Calculated properties

CdB<sub>2</sub>PbO<sub>6</sub> [R-3] was studied in GAM, where its mean electronic relative permittivity equals 4.217, its long-wavelength refractive index (mean over directions) equals 2.054 and its birefringence (extraordinary less ordinary index) equals -0.257.